formula & symmetry & theory & calculated E$_g$ [eV] \\
\hline
BeZn4SeTe4 & Imm2 & HSE06 & 2.36 \\